Bi2 Mg1 O4 (C2/m, No. 12) by r2SCAN+D3(BJ)-ATM → ⟨ε∞⟩ 4.923, long-wavelength index of refraction (isotropic average) 2.219
ordered Sr0.75Ca0.25O (P-43m, No. 215) by rigid-ion Morse (force field) → V/N 21.9 A^3/atom
As1 In5 N2 P2 (R3m, No. 160), +1.6% biaxial strain in the (0001) plane by DFT-r2SCAN → near-Fermi-level density of states (DOS, window half-width ≈ 0.2 eV) 0.071 states/eV per atom, E_strained − E_unstrained 4.993 meV atom⁻¹, half-trace of the in-plane stress tensor (compression negative) 2.220 GPa
ordered YPd2Al0.5Ga1.5 (Amm2, No. 38) by DFT-PBEsol → near-Fermi-level density of states (DOS, window half-width ≈ 0.2 eV) 0.666 states/eV per atom
SiC (P3m1), +1.5% uniaxial strain along [11-20] by AM05 → E_strained − E_unstrained 3.247 meV atom⁻¹, uniaxial stress (+ tensile, − compressive) 6.718 GPa
Br2 Cl1 Cs4 F4 I1 (Amm2, No. 38) by r2SCAN+SOC → V/N 31.5 A^3/atom
Al5 Rh4 Ta1 (P4/mmm, No. 123) by DFT-r2SCAN → crystallographic density Dx 8.709 g/cc, mean nearest-neighbour distance 2.597 Å, unit-cell edge length a 2.953 Å, unit-cell edge length c 15.91 Å, ⟨d⟩ from the Rh site to its 8 NNs 2.571 Å
ZnGaAlS2O2 (C2), +2% biaxial strain in the (001) plane, other dimensions held by B1WC → computed band gap 2.54 eV
Co1 Hf2 V3 (R-3m, No. 166) by DFT-HSE06 → near-Fermi-level density of states (DOS, window half-width ≈ 0.2 eV) 0.294 states/eV per atom
ordered Cs0.5Rb0.5GaO2 (I-4, No. 82) by DFT-PBEsol → low-frequency dielectric constant 10.8
GaAl3N2Bi2 (Cmm2), on the lattice of GaAl3N2Sb2 by DFT-PBEsol (remark: without LO-TO splitting) → highest Γ-point phonon frequency 778 cm⁻¹
O6 Pb3 Sn1 (R-3, No. 148), +1% uniaxial strain along [11-20] by DFT-PBEsol → computed band gap 0.84 eV